DFT results

1. near-interface Si vacancy at SiO2 on Si(001) (model 3), 3.4 Å into the Si from interface 1, at a site bonded to 4 Si: TASK (remark: one site in one model; one charge is only metastable; includes a wider rearrangement of the stack; the same calculation in HSE06 missed its lab check) defect level (-1/-2) above EV of silicon 1.17 eV
2. V_Si + 2 H near the HfSiO4/Si(001) interface, 3.1 Å into the Si from interface 1, the upper (001) face of Si against HfSiO4: HSE (remark: one site in one model; one charge is only metastable; includes a wider rearrangement of the stack; this method missed its lab check) defect level (+2/0) above EV of silicon -0.29 eV, defect level (+1/0) above EV of silicon -0.46 eV, defect level (0/-1) above EV of silicon 1.37 eV